Formula & System & Theory & Remark & BE(Hf 4f7/2) relative to E$_{vac}$ of the surface prior to adsorption (single-line experimental calibration) [eV] \\
\hline
fluorinated monoclinic HfO$_2$(001) surface with 7.6 bridging F atoms per nm² & surface Hf atom (bonded to 4 O and 2 F, and to Cl of the adsorbate; 1.0 Å below the adsorbate-free surface's top heavy atom; Hf-O 1.93 to 2.24 Å, Hf-F 2.09 to 2.12 Å, Hf-adsorbate Cl 2.97 Å) beside intact adsorbed AlCl3, adsorbed at an areal density of 0.95/nm² & HSE06 ΔSCF on r2SCAN+rVV10 geometries & its lab check passed, but had no case like this; one of several forms of this termination; the surface is metastable, as it has a lower form; its calibration, in a metal, may not carry over; less sure for a transition metal in a compound & 22.79 \\